Calculated properties

ZrIr2Zn (Fm-3m) was studied in PBEsol, where its DOS within ~0.2 eV of E$_{F}$ equals 0.120 states/eV per atom, its G$_{VRH}$ equals 83.73 GPa, its Young's modulus E in the Hill approximation equals 223.6 GPa, its second-order elastic constant C$_{11}$ equals 293.5 GPa, its second-order elastic constant C$_{12}$ equals 192.2 GPa and its second-order elastic constant C$_{44}$ equals 117.3 GPa.
Within PBEsol, rock-salt HfN (#225) (at 12 gigapascals) is found to have a DOS within ~0.2 eV of E$_{F}$ of 0.285 states/eV per atom, a Fermi velocity averaged over the Fermi surface of 11.44 10⁵ m/s, a G$_{VRH}$ of 191.0 GPa, a Young's modulus E in the Hill approximation of 483.7 GPa, a second-order elastic constant C$_{11}$ of 777.3 GPa and a second-order elastic constant C$_{12}$ of 128.4 GPa. In the lab, HfN (cubic, Fm-3m) at ambient pressure shows a shear modulus of 202 GPa. In the lab, HfN (rock salt, Fm-3m) at ambient pressure shows a Young's modulus of 498 GPa (orientation average from single-crystal elastic constants), a C11 of 679 GPa and a C12 of 119 GPa.
rock-salt HfC (at 8 gigapascals) was studied in PBE+SOC, where its DOS within ~0.2 eV of E$_{F}$ equals 0.133 states/eV per atom.
body-centered cubic K (-1% strain applied along the [110] axis) was studied in r2SCAN, where its DOS within ~0.2 eV of E$_{F}$ equals 0.711 states/eV per atom, its Fermi velocity averaged over the Fermi surface equals 8.919 10⁵ m/s, its direction-averaged ω$_{p}$ equals 4.230 eV, its ρ$_{0λ}$ averaged over transport directions equals 23.05 10⁻¹⁶ Ω m², its strain energy E$_{s}$ equals -1.022 meV atom⁻¹ and its uniaxial stress (tension positive) equals 0.095 GPa. In experiments on unstrained K (Im-3m), the plasma energy is 3.84 eV (300 K, extrapolated from infrared, Drude fit from infrared).
zinc-blende FeN (#216) was studied in LDA, where its DOS within ~0.2 eV of E$_{F}$ equals 0.630 states/eV per atom and its Fermi velocity averaged over the Fermi surface equals 3.779 10⁵ m/s.
hcp Cd was studied in vdW-DF-C09, where its DOS within ~0.2 eV of E$_{F}$ equals 0.268 states/eV per atom and its Fermi velocity averaged over the Fermi surface equals 12.36 10⁵ m/s.
ZrIrSi3 (I4mm) was studied in revPBE, where its DOS within ~0.2 eV of E$_{F}$ equals 0.398 states/eV per atom.
Within r2SCAN, TiWC (#119) is found to have a DOS within ~0.2 eV of E$_{F}$ of 0.501 states/eV per atom, a G$_{VRH}$ of 107.3 GPa, a Young's modulus E in the Hill approximation of 278.1 GPa, a second-order elastic constant C$_{11}$ of 485.4 GPa, a second-order elastic constant C$_{12}$ of 135.2 GPa and a second-order elastic constant C$_{13}$ of 137.0 GPa.
NiCuAl$_{2}$ (#123) was studied in PBEsol, where its DOS within ~0.2 eV of E$_{F}$ equals 0.238 states/eV per atom, its Fermi velocity averaged over the Fermi surface equals 9.085 10⁵ m/s, its G$_{VRH}$ equals 66.55 GPa, its Young's modulus E in the Hill approximation equals 174.5 GPa, its second-order elastic constant C$_{11}$ equals 279.9 GPa and its second-order elastic constant C$_{12}$ equals 45.24 GPa.
Within r2SCAN, NiCuAl (#156) is found to have a DOS within ~0.2 eV of E$_{F}$ of 0.508 states/eV per atom, a Fermi velocity averaged over the Fermi surface of 5.108 10⁵ m/s, a G$_{VRH}$ of 59.69 GPa, a Young's modulus E in the Hill approximation of 158.4 GPa, a second-order elastic constant C$_{11}$ of 239.0 GPa and a second-order elastic constant C$_{12}$ of 108.4 GPa.
cubic ReO$_{3}$ (at 10 gigapascals) was studied in PBEsol, where its DOS within ~0.2 eV of E$_{F}$ equals 0.206 states/eV per atom, its Fermi velocity averaged over the Fermi surface equals 9.121 10⁵ m/s, its G$_{VRH}$ equals 137.1 GPa, its Young's modulus E in the Hill approximation equals 357.7 GPa, its second-order elastic constant C$_{11}$ equals 770.9 GPa and its second-order elastic constant C$_{12}$ equals 70.96 GPa. Experiment gives ReO3 (ReO3 type, Pm-3m) at ambient pressure a C11 of 570 GPa (single crystal, 303 K, free vibration resonance) and a C12 of 7 GPa (single crystal, 303 K, free vibration resonance). Experiment gives ReO3 (cubic, Pm-3m) at ambient pressure a shear modulus of 125.76 GPa (293 K, Hill average from single-crystal elastic constants, resonance).
rhombohedral Sb (R-3m) (+0.5% uniaxial strain along [1-100]) was studied in r2SCAN (remark: doubtful), where its DOS within ~0.2 eV of E$_{F}$ equals 0.080 states/eV per atom.
Within LAK, AlWCO (#156) (with the lattice vectors of AlWCN) is found to have a DOS within ~0.2 eV of E$_{F}$ of 0.504 states/eV per atom and a Fermi velocity averaged over the Fermi surface of 2.703 10⁵ m/s.
Within PBEsol, antifluorite Ir$_{2}$P is found to have a DOS within ~0.2 eV of E$_{F}$ of 0.300 states/eV per atom, a Fermi velocity averaged over the Fermi surface of 9.885 10⁵ m/s, a direction-averaged ω$_{p}$ of 7.822 eV and a ρ$_{0λ}$ averaged over transport directions of 9.141 10⁻¹⁶ Ω m².
BaSi (#63) was studied in PBE+D3(BJ), where its DOS within ~0.2 eV of E$_{F}$ equals 0.324 states/eV per atom.
Within PBE, CsCl-type AuZn (at 5 gigapascals) is found to have a DOS within ~0.2 eV of E$_{F}$ of 0.231 states/eV per atom and a Fermi velocity averaged over the Fermi surface of 15.03 10⁵ m/s.
hcp Hf (P63/mmc) was studied in MS2, where its DOS within ~0.2 eV of E$_{F}$ equals 0.732 states/eV per atom and its Fermi velocity averaged over the Fermi surface equals 3.907 10⁵ m/s.
Zr2Ni (I4/mcm) was studied in PBEsol, where its DOS within ~0.2 eV of E$_{F}$ equals 1.018 states/eV per atom, its direction-averaged ω$_{p}$ equals 3.426 eV, its intraband plasma frequency ω$_{p}$ (E ∥ ab) equals 3.564 eV, its ω$_{p}$ ∥ c equals 3.131 eV, its ρ$_{0λ}$ averaged over transport directions equals 11.84 10⁻¹⁶ Ω m² and its ρλ perpendicular to the c-axis equals 11.24 10⁻¹⁶ Ω m².
Within WC, Ta$_{2}$Si (#140) (at 4 gigapascals) is found to have a DOS within ~0.2 eV of E$_{F}$ of 0.545 states/eV per atom.
Within r2SCAN, AlB2-type NbB$_{2}$ (-2% strain applied along the [11-20] axis) is found to have a DOS within ~0.2 eV of E$_{F}$ of 0.338 states/eV per atom, a Fermi velocity averaged over the Fermi surface of 8.482 10⁵ m/s, a direction-averaged ω$_{p}$ of 8.796 eV, a ρ$_{0λ}$ averaged over transport directions of 5.897 10⁻¹⁶ Ω m², a strain energy E$_{s}$ of 6.294 meV atom⁻¹ and a uniaxial stress (tension positive) of -11.07 GPa.
Within PBE+rVV10L, HfVNbN$_{3}$ (#107) (with the lattice vectors of HfTiNbN$_{3}$) is found to have a DOS within ~0.2 eV of E$_{F}$ of 0.559 states/eV per atom.
CuAl (P213) was studied in PBEsol (remark: doubtful), where its DOS within ~0.2 eV of E$_{F}$ equals 0.214 states/eV per atom.
Within LDA, Nb$_{2}$MoRu (#123) is found to have a DOS within ~0.2 eV of E$_{F}$ of 0.465 states/eV per atom and a Fermi velocity averaged over the Fermi surface of 4.117 10⁵ m/s.
Within PBEsol, Nb$_{2}$B (#164) (with the lattice vectors of Nb$_{2}$C) is found to have a DOS within ~0.2 eV of E$_{F}$ of 0.614 states/eV per atom, a Fermi velocity averaged over the Fermi surface of 4.164 10⁵ m/s, a direction-averaged ω$_{p}$ of 4.857 eV, an intraband plasma frequency ω$_{p}$ (E ∥ ab) of 5.338 eV, an ω$_{p}$ ∥ c of 3.711 eV and a ρ$_{0λ}$ averaged over transport directions of 9.767 10⁻¹⁶ Ω m².
hexagonal PtSn was studied in PBE, where its DOS within ~0.2 eV of E$_{F}$ equals 0.393 states/eV per atom and its Fermi velocity averaged over the Fermi surface equals 9.225 10⁵ m/s.
AlB2-type TaB$_{2}$ was studied in r2SCAN, where its DOS within ~0.2 eV of E$_{F}$ equals 0.333 states/eV per atom, its Fermi velocity averaged over the Fermi surface equals 8.983 10⁵ m/s, its direction-averaged ω$_{p}$ equals 9.348 eV, its intraband plasma frequency ω$_{p}$ (E ∥ ab) equals 9.262 eV, its ω$_{p}$ ∥ c equals 9.518 eV and its ρ$_{0λ}$ averaged over transport directions equals 5.743 10⁻¹⁶ Ω m².
Within PBEsol, Pt$_{2}$La (#227) (with the lattice vectors of Mg$_{2}$La) (remark: doubtful) is found to have a DOS within ~0.2 eV of E$_{F}$ of 0.514 states/eV per atom.
LaNi2P2 (I4/mmm) was studied in r2SCAN, where its DOS within ~0.2 eV of E$_{F}$ equals 0.349 states/eV per atom.
Within LDA, VPd$_{2}$ (#71) (with the lattice vectors of TaPd$_{2}$) is found to have a DOS within ~0.2 eV of E$_{F}$ of 0.961 states/eV per atom and a Fermi velocity averaged over the Fermi surface of 3.463 10⁵ m/s.
ZnPt (#221) was studied in r2SCAN, where its DOS within ~0.2 eV of E$_{F}$ equals 0.447 states/eV per atom, its direction-averaged ω$_{p}$ equals 7.140 eV and its ρ$_{0λ}$ averaged over transport directions equals 8.546 10⁻¹⁶ Ω m².
Within vdW-DF-C09, SrAl$_{2}$Si$_{2}$ (#164) is found to have a DOS within ~0.2 eV of E$_{F}$ of 0.141 states/eV per atom.
NbW$_{7}$ (#229) was studied in PBEsol, where its DOS within ~0.2 eV of E$_{F}$ equals 0.432 states/eV per atom.